Calculated properties

At the r²SCAN level, an As substitutional on N (As_N) in β-Si3N4 (P6_3/m) (charge +2, on the N site with 3 Si at 1.73 Å, atom: Si with 3 N at 1.69 to 1.70 Å and 1 As at 2.24 Å, 2.2 Å from the defect) shows a Si Bader charge q (ground state) of 2.96 e and a Bader charge difference Δq of Si (defective minus pristine crystal) of -0.12 e.

According to r²SCAN on r²SCAN+rVV10 geometries, a surface Si atom (bonded to 4 O, and to S of the adsorbate; 1.5 Å below the adsorbate-free surface's top heavy atom) beside intact adsorbed H2S on dehydrated amorphous SiO2 surface exposing strained silicon atoms and bearing 1.4 free OH groups per square nanometer (coverage 0.69 per nm²) (remark: one small patch, and a learned potential made the glass; the surface is metastable, as it has a lower form) has a ground-state q_Bader(Si) of 3.16 e and a Q_Bader of Si (final state, incl. core-hole charge) of 3.10 e.

At the r²SCAN on r²SCAN+rVV10 geometries level, a surface Si atom (bonded to 3 Co and 2 Si, and to Cl and Mo of the adsorbate; 0.1 Å above the adsorbate-free surface's top heavy atom) beside intact adsorbed MoO2Cl2 on bare CoSi2(111), ending in a Si-Co-Si trilayer (coverage 0.91 per nm²) (remark: partly dissociated, with a bond stretched by over 18%) shows a ground-state q_Bader(Si) of 0.85 e and a Q_Bader of Si (final state, incl. core-hole charge) of 0.00 e.

According to r²SCAN on r²SCAN+rVV10 geometries, a surface Si atom (bonded to 3 Si, and to C of the adsorbate; 1.8 Å below the adsorbate-free surface's top heavy atom) beside intact adsorbed 1,3-dimethylimidazol-2-ylidene on chlorine-passivated Si(100)-2×1 surface with a single Cl on every dimer atom (coverage 0.85 per nm²) (remark: a bond of the surface opens) has a ground-state q_Bader(Si) of 0.54 e and a Q_Bader of Si (final state, incl. core-hole charge) of -0.55 e.

At the r²SCAN on r²SCAN+rVV10 geometries level, a Si atom (in C4H12NSi; bonded to N and 2 C, and to O of the surface) of the adsorbed product of the step O-H* + SiMe2(NMe2)2 → O-SiMe2(NMe2)* + HNMe2 on hydroxylated (-111) surface of monoclinic HfO2 with 2.3 terminal and 2.3 bridging OH groups per nm² (coverage 0.76 per nm²) (remark: the product may have lower forms) shows a ground-state q_Bader(Si) of 2.96 e, a Q_Bader of Si (final state, incl. core-hole charge) of 2.46 e and a screening electrons gained by the adsorbate with the core hole (Bader count, which overstates charge transfer) of 0.30.

At the r²SCAN on r²SCAN+rVV10 geometries level, a surface Si atom (bonded to 4 Ni and Si, and to O of the adsorbate; 0.1 Å below the adsorbate-free surface's top heavy atom) beside reacted Cr(CO)6 (split into C5CrO5 (on Ni and Si) and CO (on Ni)) on clean (010)-oriented NiSi surface (Pnma convention, b shorter than a and c) (coverage 0.89 per nm²) (remark: the thin slab distorts; the surface is metastable, as it has a lower form; other products may be lower) shows a ground-state q_Bader(Si) of 0.74 e and a Q_Bader of Si (final state, incl. core-hole charge) of 0.03 e.

At the r²SCAN on r²SCAN+rVV10 geometries level, a surface Si atom (bonded to 2 Si and 4 Ti, and to C of the adsorbate; level with the adsorbate-free surface's top heavy atom) beside intact adsorbed CF3COOH on clean C54-TiSi2(001) slab (coverage 0.64 per nm²) (remark: the thin slab distorts; the surface is metastable, as it has a lower form) shows a ground-state q_Bader(Si) of 0.07 e and a Q_Bader of Si (final state, incl. core-hole charge) of -0.60 e.

At the r²SCAN level, a F substitutional on C (F_C) in 4H-SiC (4H polytype, charge -1, on the C site with 4 Si at 1.88 to 1.90 Å, atom: Si with 3 C at 1.85 Å and 3 Si at 2.50 to 2.52 Å, 2.5 Å from the defect) shows a Si Bader charge q (ground state) of 1.93 e and a Bader charge difference Δq of Si (defective minus pristine crystal) of -0.80 e.